Computed values

| formula | case | theory | remark | ΔE_B(O 1s, initial state) with respect to the pristine-film O average [eV] | O 1s binding energy shift in the initial-state approximation, relative to the same atom without the defect [eV] |
|---|---|---|---|---|---|
| amorphous InGaZnO4 | O atom (bonded to 2 In, 1 Ga and 1 Zn; 3.36 Å from the defect) at an O vacancy holding one H (charge -1; as H on metal; the missing O was bonded to 3 In and 1 Ga; nearest metals Ga at 2.0 Å, Ga at 2.2 Å, In at 2.3 Å, In at 2.3 Å and In at 2.9 Å) | r²SCAN | not checked against measurements; a learned potential made the glass; metals trap two of the electrons, and in HSE06 such forms are almost never as stable as charge +1; includes a lasting rearrangement of the glass; without the cell's charged background, about 0.2 eV higher per unit of positive charge; with the core hole its sign may differ | 0.58 | -0.17 |